Calculated properties

## a free-standing (112) film of 8 cation layers cut from tetragonal (P42/nmc) HfO2, indexed on a 3.6 × 3.6 × 5.2 Å cell, with 1 × (O replaced by NH) on each face per 36 Å² cell
one-shot HSE06 on r2SCAN+rVV10 orbitals and geometries results
remark: not checked against measurements; it may have no barrier to the lower form; only metastable
surface energy (mean of both faces, relative to the crystal and free NH3 and H2O at 0 K): 2.03 J/m²
formation energy relative to bulk monoclinic P21/c and gas-phase NH<sub>3</sub> and H<sub>2</sub>O at 0 K: 732.0 meV per cation
ΔE<sub>rxn</sub> of the bare slab with NH<sub>3</sub>, evolving H<sub>2</sub>O, per O exchanged for NH (negative if exothermic): 0.770 eV

## pseudomorphic Co on Pd(111)
r2SCAN+rVV10 results
remark: this method missed its lab check on wetting; the program warned about an electronic state; the slab's magnetism may be an artefact
monolayer binding energy per adatom, relative to atoms in vacuum, for the first ML (> 0 if bound): 4.46 eV
energy per film atom to move the first monolayer from on top of the substrate to just below its top layer: -0.57 eV

## elementary step N<sub>2</sub>H<sub>4</sub>* → NH<sub>2</sub>NH* + H* on NH-covered Rh(111) with 7.9 preadsorbed NH per nm², surface cell area 1.01 nm²
r2SCAN+rVV10//rev-vdW-DF2 results
remark: the same calculation in rev-vdW-DF2 missed its lab check on clean surfaces' barriers; the layer rearranges into a higher form than its reference, and a lower one may exist; the slab's lower magnetic state isn't used
barrier height from the adsorbed reactant to the transition state: 1.27 eV
reverse reaction barrier with respect to separately adsorbed products: 0.64 eV
apparent activation energy relative to the gas-phase reactant: 0.51 eV
coverage-induced shift of the transition-state energy from its clean-surface value, both relative to the gas phase: 1.40 eV

## HfZrO<sub>4</sub> (hafnium zirconate) (space group #7), point defect Cu<sub>Hf</sub>, total spin moment of 3 μB in the +2 charge state and 4 μB in the +1 charge state, with a metastable structure in the +2 charge state
HISS results
remark: the same atoms are lower as another defect; may be a broken-symmetry spin state; one charge is never the lowest (negative U); the spin is unsure; such values missed their lab check
luminescence band width at 0 K for capture of an electron by the defect with charge +2: 0.55 eV